Calculated properties

Be2ZnCdSe4 in Pm | r²SCAN | formation energy from the elements: -0.83 eV atom⁻¹
monoclinic SrSb3 in C2/m | PBEsol | formation energy from the elements: -0.43 eV atom⁻¹
Mo3WO12 in P1 | HSE06 | formation energy from the elements: -1.93 eV atom⁻¹
CaCu4Sb2 in R-3m | r²SCAN | formation energy from the elements: -0.28 eV atom⁻¹
monoclinic Cs2I2S5O in Cm | PBEsol | formation energy from the elements: -0.25 eV atom⁻¹
monoclinic ordered Ta0.5Nb0.5OI2 in Cm | PBEsol (remark: doubtful: it includes the strain energy of another functional's geometry) | formation energy from the elements: -1.51 eV atom⁻¹
trigonal Sn2Nb3S5Se5 in P3m1 | SOGGA (remark: doubtful: it includes the strain energy of another functional's geometry) | formation energy from the elements: -0.67 eV atom⁻¹
tetragonal GaInZrSc in P4mm | optB88-vdW (remark: doubtful: it includes the strain energy of another functional's geometry) | formation energy from the elements: -0.46 eV atom⁻¹
PtNi2Al in I-4m2 | HSE06 | formation energy from the elements: -0.68 eV atom⁻¹
cubic FeRuHfSc in F-43m | PBEsol | formation energy from the elements: -0.43 eV atom⁻¹
monoclinic Fe2TlNaS4 in Cm | r²SCAN (remark: not the ground state; doubtful) | formation energy from the elements: -0.47 eV atom⁻¹
IrCu5 in R32 | PBEsol | formation energy from the elements: 0.09 eV atom⁻¹
hexagonal ordered CaZnSi0.5Ge0.5 in P-6m2 | LDA | formation energy from the elements: -0.55 eV atom⁻¹
trigonal PtRh2W3 in P3m1 | r²SCAN | formation energy from the elements: 0.03 eV atom⁻¹
trigonal AlGa4ScN6 in P3m1 | PET-OMAD-S (machine-learned potential) | formation energy from the elements: -0.91 eV atom⁻¹
hexagonal MoSiC2 in P63mc | BEEF-vdW | formation energy from the elements: 0.26 eV atom⁻¹
Cu6In2N in Fm-3m | r²SCAN | formation energy from the elements: 0.21 eV atom⁻¹
tetragonal Co3Ni2Pt in P4/mmm | r²SCAN+rVV10 | formation energy from the elements: 0.00 eV atom⁻¹
hexagonal LuFrTe2 in P63/mmc | HSE06 | formation energy from the elements: -1.50 eV atom⁻¹
trigonal Nb3MoC2N2 in P3m1 | SevenNet-0 (machine-learned potential) | formation energy from the elements: -0.44 eV atom⁻¹
AuCNS in R3m | HSE06 | formation energy from the elements: 0.42 eV atom⁻¹
AuAgPb4 in P4/mmm | HSE06 | formation energy from the elements: 0.04 eV atom⁻¹
monoclinic CdAg2GeS3Se in Cm | PET-OMat-S (machine-learned potential) | formation energy from the elements: -0.34 eV atom⁻¹
Zn2ZrTi in P4mm | PET-OMAD-S (machine-learned potential) | formation energy from the elements: -0.16 eV atom⁻¹